Computed values

AlCpCl2 adsorbed on Al/Rh-terminated RhAl(110) / rev-vdW-DF2 / shortest bond from adsorbate Al to surface Rh 2.44 Å / shortest bond from adsorbate Al to surface Al 2.68 Å / shortest bond from adsorbate C to surface Rh 2.25 Å / shortest bond from adsorbate C to surface Al 2.34 Å / shortest bond from adsorbate Cl to surface Rh 2.58 Å / longest C-C bond length within the adsorbate 1.51 Å
Al(Me-amd)(CH3) adsorbed on Rh(111), Me-amd: N,N'-dimethylacetamidinate / rev-vdW-DF2 / shortest bond from adsorbate Al to surface Rh 2.48 Å / shortest bond from adsorbate N to surface Rh 2.10 Å / shortest bond from adsorbate C to surface Rh 2.15 Å / longest Al-C bond length within the adsorbate 2.54 Å / Al-N bond length within the adsorbate 1.97 Å / longest C-N bond length within the adsorbate 1.47 Å